Computed values

Within rVV10, AuTlBr4 (C2/m) (ε_biax = -0.75% in the (010) plane) is found to have a calculated minimum direct band gap of 0.643 eV. Within rev-vdW-DF2+SOC, K2TaRuO6 (Fm-3m) is found to have a magnetization M of 0.14 μB per atom. Within DFT (LDA), Hg4CdSe2Te3 (Imm2) (-1% biaxial strain in the (010) plane) is found to have a calculated band gap Eg of 0.00 eV. Within PET-MAD-S 1.6 (machine-learned potential), Ag2GeSeTe2 (Cmc21) is found to have a lowest zone-center optical phonon frequency (negative if imaginary) of 18.17 cm⁻¹, an average lattice thermal conductivity at room temperature of 0.388 W m-1 K-1 and an average lattice thermal conductivity of the isotopically pure crystal at room temperature of 0.390 W m-1 K-1.